First-principles data

r²SCAN predicts that LaPd3Se4 in No. 223 has a field gradient Vzz (La) of 0.00 ×10²¹ V/m², a field gradient Vzz (Se) of -27.3 ×10²¹ V/m² and a field gradient's asymmetry (Se) of 0.00.

r²SCAN gives La6CoIn in C2/m a plasma frequency of 2.33 eV, a rms Fermi velocity of 2.69 ×10⁵ m/s, a resistivity times mean free path of 26.3 ×10⁻¹⁶ Ω m², a lowest plasma frequency of 2.20 eV, a highest plasma frequency of 2.51 eV and a resistivity times mean free path along best axis of 22.9 ×10⁻¹⁶ Ω m².

r²SCAN gives RuIrGa2 in No. 123 an energy of formation of -0.4 eV/atom.

r²SCAN+rVV10 predicts that CsPaPt2Sb2 in P-3m1 has an electrons per atom (filled shells, Pt 5d) of 8.9, a band centre from the Fermi level (filled shells, Pt 5d) of -3.79 eV, an electrons per atom (filled shells, Sb 5s) of 1.6, a band centre from the Fermi level (filled shells, Sb 5s) of -9.52 eV, an electrons per atom (filled shells, Sb 5p) of 3.6 and a band centre from the Fermi level (filled shells, Sb 5p) of -2.87 eV.